amorphous oxide with a metal composition of In:Ga:Zn = 5:1:3, In atom (bonded to 6 O; 2.74 Å from the defect) at interstitial H (charge -1; as a hydroxyl; nearest metals Zn at 2.3 Å, Zn at 2.6 Å, Zn at 2.6 Å, In at 2.7 Å and Ga at 3.0 Å) by DFT (r2SCAN) (remark: such values missed their lab check, which had only other elements; a learned potential made the glass; it may ionize in a larger cell; metals trap two of the electrons, and in HSE06 such forms are almost never as stable as charge +1) -> nuclear quadrupole interaction constant C_Q(¹¹⁵In) -50 MHz, electric-field-gradient (EFG) asymmetry η 0.29
amorphous oxide with a metal composition of In:Ga:Zn = 4:2:3, In atom (bonded to 6 O at 2.05 to 2.26 Å), pristine, quenched model 2 by r2SCAN with semicore states (remark: such values missed their lab check, which had only other elements; a learned potential made the glass) -> nuclear quadrupole interaction constant C_Q(¹¹⁵In) -128 MHz
InGaZnO4 (amorphous, quench rate = 270 K/ps), In atom (bonded to 4 O at 2.05 to 2.09 Å), pristine, quenched model 2 by LAK on r2SCAN geometries (remark: such values missed their lab check, which had only other elements; a learned potential made the glass) -> nuclear quadrupole interaction constant C_Q(¹¹⁵In) 266 MHz
In2O3 (amorphous), In atom (bonded to 5 O; to 6 O without the defect; 3.22 Å from the defect) at interstitial H (charge -1; as H on metal; nearest metals In at 1.8 Å, In at 2.3 Å, In at 2.5 Å, In at 2.5 Å and In at 3.2 Å) by HSE06 on r2SCAN geometries (remark: such values missed their lab check, which had only other elements; a learned potential made the glass; usually not the lowest form at this charge) -> nuclear quadrupole interaction constant C_Q(¹¹⁵In) 202 MHz
amorphous oxide with a metal composition of In:Ga:Zn = 10:1:1, In atom (bonded to 6 O; 3.05 Å from the defect) at an O vacancy holding two H (charge 0; as two H on metals; the missing O was bonded to 4 In; nearest metals In at 2.1 Å, In at 2.2 Å, In at 2.3 Å, In at 2.3 Å and In at 3.4 Å) by HSE06 on r2SCAN geometries (remark: such values missed their lab check, which had only other elements; a learned potential made the glass) -> nuclear quadrupole interaction constant C_Q(¹¹⁵In) 259 MHz
amorphous ternary oxide containing indium and zinc in a mole ratio of 1 to 1, In atom (bonded to 5 O; 3.82 Å from the defect) at an O vacancy (charge +2; the missing O was bonded to 3 In and 2 Zn; nearest metals In at 2.0 Å, In at 2.4 Å, Zn at 2.5 Å, Zn at 2.7 Å and In at 2.7 Å) by HSE06 on r2SCAN geometries (remark: such values missed their lab check, which had only other elements; a learned potential made the glass) -> nuclear quadrupole interaction constant C_Q(¹¹⁵In) -469 MHz
amorphous oxide with a metal composition of In:Ga:Zn = 4:1:1, In atom (bonded to 5 O; 3.07 Å from the defect) at an O vacancy holding one H (charge +1; as H on metal; the missing O was bonded to 3 In and 1 Ga; nearest metals In at 2.2 Å, In at 2.2 Å, In at 2.3 Å, Ga at 2.4 Å and In at 3.1 Å) by HSE06 on r2SCAN geometries (remark: such values missed their lab check, which had only other elements; a learned potential made the glass) -> nuclear quadrupole interaction constant C_Q(¹¹⁵In) -83 MHz
amorphous oxide with a metal composition of In:Ga:Zn = 3:1:1, In atom (bonded to 7 O; to 6 O without the defect; 3.52 Å from the defect) at interstitial H (charge -1; as H on metal; nearest metals Zn at 1.6 Å, Zn at 1.7 Å, In at 2.6 Å, In at 2.7 Å and In at 3.5 Å) by DFT (r2SCAN) (remark: such values missed their lab check, which had only other elements; a learned potential made the glass; usually not the lowest form at this charge; includes a lasting rearrangement of the glass) -> nuclear quadrupole interaction constant C_Q(¹¹⁵In) -207 MHz, electric-field-gradient (EFG) asymmetry η 0.65
amorphous In-Ga oxide (In:Ga = 3:1), In atom (bonded to 5 O and 1 H; to 5 O without the defect; 2.18 Å from the defect) at interstitial H (charge -1; as H on metal; nearest metals In at 1.8 Å, In at 2.2 Å, In at 2.5 Å, In at 3.0 Å and In at 3.1 Å) by DFT (r2SCAN) (remark: such values missed their lab check, which had only other elements; a learned potential made the glass; usually not the lowest form at this charge) -> nuclear quadrupole interaction constant C_Q(¹¹⁵In) 355 MHz, electric-field-gradient (EFG) asymmetry η 0.18
amorphous oxide with a metal composition of In:Ga:Zn = 2:1:3, In atom (bonded to 7 O; 3.92 Å from the defect) at interstitial H (charge +1; as a hydroxyl; nearest metals Zn at 2.3 Å, In at 2.3 Å, Zn at 2.4 Å, Ga at 2.7 Å and Zn at 3.0 Å) by HSE06 on r2SCAN geometries (remark: such values missed their lab check, which had only other elements; a learned potential made the glass; the sign means little, as η is near 1) -> nuclear quadrupole interaction constant C_Q(¹¹⁵In) 179 MHz
amorphous In-Ga-Zn oxide (In:Ga:Zn = 3:1:2), In atom (bonded to 4 O; 3.66 Å from the defect) at interstitial H (charge -1; as H on metal; nearest metals Zn at 1.7 Å, Ga at 1.8 Å, In at 2.6 Å, Ga at 3.2 Å and Zn at 3.2 Å) by LAK on r2SCAN geometries (remark: such values missed their lab check, which had only other elements; a learned potential made the glass; usually not the lowest form at this charge) -> nuclear quadrupole interaction constant C_Q(¹¹⁵In) 115 MHz
amorphous ternary oxide containing indium and gallium in a mole ratio of 1 to 1, In atom (bonded to 5 O; 3.51 Å from the defect) at interstitial H (charge -1; as H on metal; nearest metals In at 1.7 Å, In at 2.0 Å, Ga at 3.2 Å, Ga at 3.5 Å and In at 3.5 Å) by DFT (r2SCAN) (remark: such values missed their lab check, which had only other elements; a learned potential made the glass; usually not the lowest form at this charge; includes a lasting rearrangement of the glass) -> nuclear quadrupole interaction constant C_Q(¹¹⁵In) 245 MHz, electric-field-gradient (EFG) asymmetry η 0.12